Calculated properties

At the r2SCAN+D3(BJ) level, TaRe3S5Te3 [P3m1] shows a volume of 20.3 Å³ per atom. At the DFT-PBEsol level, CrB-type NbB ((010) in-plane biaxial strain of +2%) shows a reflectance at 589 nm of 52.58 %, a refractive index at 589 nm of 3.215, an extinction coefficient at 589 nm of 3.059, a refractive index at 193 nm of 1.937 and an extinction coefficient at 193 nm of 2.498. At the DFT-r2SCAN level, rhombohedral Sn$_3$Pd$_4$Hf [R$\bar{3}$m] (same cell size and shape as HfPd$_4$Al$_3$) shows a mean distance to the nearest neighbour of 2.672 Å and a mean distance from the Sn site to its first shell of neighbours of 2.844 Å. At the r2SCAN+rVV10 level, Zr3HfSe2Te6 [P2/m] shows a mean distance from the Hf site to its 6 nearest neighbours of 2.883 Å. According to OFR2, SnCd3Se4 [Fmmm] has a density of states within about 0.4 eV of the Fermi level of 0.152 states/eV per atom. At the DFT-r2SCAN level, monoclinic ZnLiKO$_2$ [C2/m] shows a lattice constant a of 10.77 Å, a lattice constant b of 3.335 Å, a lattice constant c of 8.205 Å, a density of 3.736 g/cm³, a mean distance to the nearest neighbour of 2.117 Å and a β of the conventional cell of 120.0 °. At the PET-OMAD-S (machine-learned potential) level, monoclinic Au$_2$GeSe$_3$ [Cc] shows a formation energy of -0.06 eV per atom. According to DFT-r2SCAN, orthorhombic Ru$_2$CoY$_2$ [Immm] has a longitudinal speed of sound in a polycrystal of 4.745 km/s, a transverse speed of sound in a polycrystal of 2.254 km/s and an elastic Debye temperature of 280.4 K. At the PET-MAD-S 1.6 (machine-learned potential) level, tetragonal TaRb$_2$FrTe$_4$ [I$\bar{4}$2m] shows a formation energy of -0.97 eV per atom. At the rev-vdW-DF2 level, orthorhombic ReVMo$_2$Te$_8$ [Imm2] shows a volume of 25.1 Å³ per atom. According to AM05, cubic InTi$_7$N$_2$ [Fm$\bar{3}$m] has a formation energy of -0.88 eV per atom. According to r2SCAN+rVV10, KHCl2 [R-3m] has a volume of 29.7 Å³ per atom. At the PET-OMat-S (machine-learned potential) level, CrW2CN2 [I4/mmm] shows a shear modulus (Hill average) of 147.9 GPa, a Young's modulus (Hill average) of 384.5 GPa, an elastic constant C11 of 571.7 GPa, an elastic constant C12 of 250.8 GPa, an elastic constant C13 of 180.4 GPa and an elastic constant C33 of 531.6 GPa. According to DFT-r2SCAN, rhombohedral Pb$_4$SSe$_3$ [R$\bar{3}$m] has a density of 7.930 g/cm³, a mean distance to the nearest neighbour of 3.054 Å, a lattice constant a of 4.332 Å, a lattice constant c of 42.43 Å and a mean distance from the Pb site to its 6 nearest neighbours of 3.063 Å. At the revTPSS level, orthorhombic Ba$_2$C$_3$ [Pnnm] shows a volume of 23.3 Å³ per atom. According to vdW-DF-C09, monoclinic Al$_2$Zn$_2$N$_2$SO [Pm] has an electron effective mass of 0.24 electron masses. According to r2SCAN+D3(BJ), Mg3Cu3P4 [P-43m] has a density of states within about 0.2 eV of the Fermi level of 0.502 states/eV per atom. At the DFT-PBEsol level, tetragonal Ir$_4$Mn$_5$ [I4/mmm] (under 6 GPa) (remark: not the ground state; doubtful: the run may have ended in a false, metastable or unconverged electronic or spin state) shows a volume of 12.0 Å³ per atom. At the DFT-PBEsol level, orthorhombic Ga$_2$InPd$_2$RuMg$_3$ [Amm2] shows an elastic Debye temperature of 310.5 K. According to DFT-HSE06, tetragonal AgCuB$_2$S$_4$ [I$\bar{4}$] has an electron effective mass of 0.44 electron masses. At the DFT-HSE06 level, palmierite-type Ba3Nb2O8 [R-3m] (at 3 GPa) shows a calculated smallest direct gap of 6.401 eV. According to optPBE-vdW, Li3SbO4 [C2/m] has a formation energy of -2.02 eV per atom. According to r2SCAN+D3(BJ), C5H4N2S2 [P21/m] has a volume of 11.8 Å³ per atom. At the HSE06+BSE level, cubic SrTlF$_3$ [Pm$\bar{3}$m] (same cell size and shape as TlYbF$_3$) shows a reflectance at 589 nm of 9.442 % and a refractive index at 589 nm of 1.887.